Calculated properties

Sb25Se75 glass / a learned potential (remark: the network and its density may be an artifact of the potential) / mean coordination 2.347
HfO2 (Pca21), W on Hf's site, in the growth that favours it most / r²SCAN with HSE06 band edges (remark: further charges may be stable) / formation energy with Fermi level at valence band top (charge +2) -5.32 eV / formation energy with Fermi level at valence band top (charge +1) -2.21 eV / formation energy with Fermi level at valence band top (charge 0) 1.26 eV / formation energy with Fermi level at valence band top (charge -1) 6.07 eV / formation energy with Fermi level at valence band top (charge -2) 11.09 eV / formation energy with Fermi level at valence band top (charge -3) 16.09 eV
clinopyroxene NaInGe2O6 / r2SCAN meta-GGA / rms displacement along one axis at 0 K (Na) 0.071 Å / rms displacement along one axis at 0 K (In) 0.033 Å / rms displacement along one axis at 0 K (Ge) 0.036 Å / rms displacement along one axis at 0 K (O) 0.058 Å
KIrCl4 (C2/c) / r²SCAN+rVV10 / field gradient Vzz (Ir) 9.78 ×10²¹ V/m² / field gradient's asymmetry (Ir) 0.06 / quadrupole coupling size (Ir) 193 MHz / highest NQR line (Ir) 96.5 MHz
Zr4PdAu (Cmmm) / r2SCAN meta-GGA / field gradient Vzz (Au) -19.7 ×10²¹ V/m² / field gradient's asymmetry (Au) 0.08
γ-LiAlO2-type LiAlO2(100) covered by Pt(111) / r²SCAN+rVV10 with HSE06 band edges / electron barrier 3.56 eV
Cs2AcPu3O12 (P-1) / r2SCAN meta-GGA / energy above hull 0.0 meV/atom / cohesive energy 5.46 eV/atom / density 7.38 g/cm³ / formation energy with spin-orbit coupling -2.836 eV/atom
tetragonal AgInS2(101) on top of tetragonal CdGeAs2(101), lattice match 2 / r²SCAN+rVV10 with HSE06 band edges (remark: this method missed its lab check) / valence offset (film less substrate) -0.57 eV / conduction offset (film less substrate) 0.43 eV
Ni3PtGa2 (Cmmm) / r2SCAN meta-GGA / field gradient Vzz (Pt) -9.90 ×10²¹ V/m² / field gradient's asymmetry (Pt) 0.06
Hf2ZrAu4Sn4 (I-42m) / r2SCAN meta-GGA / field gradient Vzz (Au) 5.28 ×10²¹ V/m² / field gradient's asymmetry (Au) 0.25 / quadrupole coupling size (Au) 69.8 MHz / highest NQR line (Au) 35.2 MHz
ScMoF6 (Fm-3m) / r²SCAN with spin–orbit coupling / orbital moments (spins along c, Mo) -0.074 μB / orbital moments (spins along a, Mo) -0.074 μB
ZnBeTe2 (Pmn2_1) / r²SCAN with spin–orbit coupling / undoped carriers of each sign (900 K) 2e+14 per cm³
Si42.86N57.14 glass, N-site vacancy (V(N)) / HSE06 hybrid DFT (remark: this method missed its lab check in oxides; a learned potential made the glass; only 3 of 12 sites gave a value) / standard deviation over sites of the vertical level above valence band (charge +2 to +3) 0.65 eV
LaSiP3 (P21/c) / HSE06 with spin–orbit coupling / undoped Seebeck coefficient (best conducting, 600 K) -670 μV/K / undoped Seebeck coefficient (best conducting, 900 K) 201 μV/K / undoped Seebeck coefficient (second, 600 K) 401 μV/K / undoped Seebeck coefficient (third, 600 K) -900 μV/K
MgZnSi2As4 (I-4) / r2SCAN meta-GGA / hole polaron mass 0.34 m_e
stannite-type copper zinc germanium sulfide, Mn substitutional on Zn (Mn(Zn)), in the growth that favours it most / r²SCAN with HSE06 band edges / formation energy with Fermi level in mid gap 0.00 eV